r2SCAN+rVV10 run on m-phase Hf0.5Zr0.5O2 (P21/c), uncompensated V_O site fraction 3.12%, coherent with the (001) plane of the polar phase at -2% biaxial strain, in its own most stable orientation, one SQS supercell (Hf16Zr16O62) finished: mean Bader charge of Hf = 2.71 e, mean Bader charge of Zr = 2.52 e, mean Bader charge of O = -1.35 e
r2SCAN+rVV10 run on HfO2 in the polar orthorhombic (Pca2₁) phase with anion-site N (3.12%) and compensating vacancies on 1.56% of the O sites, (001)-oriented film, 0% biaxial strain, Hf32O61N2 supercell finished: mean Bader charge of Hf = 2.72 e, mean Bader charge of O = -1.37 e, mean Bader charge of N = -1.74 e
r2SCAN+rVV10 run on Y-substituted polar orthorhombic HfO2 with Y on 6.25% of cation sites and 1.56% of the O sites vacant to compensate it, (111) growth plane, -1% biaxial strain, disorder represented by a single quasi-random Hf30Y2O63 supercell finished: mean Bader charge of Hf = 2.73 e